{"formula": "ordered Cs0.5Rb0.5Cl4", "sg": "Pc, monoclinic", "case": "-1.5% equibiaxial strain in (100)", "xc": "DFT-PBE", "remark": "doubtful", "volume [A^3/atom]": 33.8}
{"formula": "Ge2TiSiN4", "sg": "I-4, tetragonal", "xc": "DFT-PBE", "formation energy from the elements [eV/atom]": -0.31}
{"formula": "SrLaZnTaO6", "sg": "F-43m, cubic", "xc": "DFT-PBE", "frequency of the lowest Γ-point optical mode (negative values denote imaginary frequencies) [cm-1]": -226.9}
{"formula": "HfMoCN", "sg": "R3m, rhombohedral", "xc": "PET-OMat-S (machine-learned potential)", "volume [A^3/atom]": 11.4}
{"formula": "ordered W0.5Mo0.5N", "sg": "P-6m2, hexagonal", "xc": "DFT-PBE", "cell length a [angstrom]": 2.859, "unit-cell parameter c [angstrom]": 11.49, "mass density [g/cm^3]": 12.57, "average distance from each atom to its closest neighbor [angstrom]": 2.178, "shortest W nearest-neighbour distance [angstrom]": 2.175, "distance from tungsten to the furthest atom in its first coordination sphere [angstrom]": 2.200}
{"formula": "L12 NbRu3", "case": "at a pressure of 10 GPa", "xc": "rVV10", "mean density of states in a window of roughly ±0.2 eV centred on EF [states/eV per atom]": 1.129, "average Fermi velocity [10⁵ m/s]": 4.837}
{"formula": "ordered Sc0.5Ga0.5N", "sg": "P3m1, trigonal", "case": "at a pressure of 5 GPa", "xc": "TASK", "me* [m0]": 0.25}
{"formula": "EuCO3", "sg": "R3m", "case": "at 12 GPa", "xc": "hybrid DFT (HSE06)", "magnetic moment [μB/atom]": 1.40}
{"formula": "TaHf3N4 (tantalum hafnium nitride)", "sg": "R-3m, rhombohedral", "case": "at a pressure of 1.5 GPa", "xc": "DFT-PBE", "mean density of states in a window of roughly ±0.2 eV centred on EF [states/eV per atom]": 0.338}
{"formula": "BaPbHf2O6 (barium lead hafnium oxide)", "sg": "P4/mmm, tetragonal", "case": "-1.6% equibiaxial strain in (001)", "xc": "SevenNet-0 (machine-learned potential)", "volume [A^3/atom]": 14.3}
{"formula": "SnSi2", "sg": "Imm2", "xc": "DFT-PBEsol", "volume [A^3/atom]": 24.4}
{"formula": "ordered AlP0.25As0.75", "sg": "Pmm2, orthorhombic", "case": "+1% equibiaxial strain in (001)", "xc": "GFN1-xTB (tight binding)", "strain-induced change in total energy [meV/atom]": 1.106, "average of the two in-plane principal stresses (tension taken as positive) [GPa]": 0.808}
{"formula": "LiAlMn4Se8 (lithium aluminum manganese selenide)", "sg": "F-43m, cubic", "xc": "SevenNet-l3i5 (machine-learned potential)", "remark": "not the ground state", "formation energy from the elements [eV/atom]": -0.60}
{"formula": "InGaAl2S6 (indium gallium aluminum sulfide)", "sg": "R3, rhombohedral", "xc": "DFT-PBE", "volume [A^3/atom]": 19.1}
{"formula": "Sn2Pb2Se3Te", "sg": "P4/mmm, tetragonal", "xc": "DFT (r2SCAN)", "theoretical band gap Eg [eV]": 0.00}
{"formula": "ordered RuGe0.5Si0.5", "sg": "Pmn2_1, orthorhombic", "xc": "DFT (r2SCAN)", "remark": "doubtful: it includes the strain energy of another functional's geometry", "formation energy from the elements [eV/atom]": -0.39}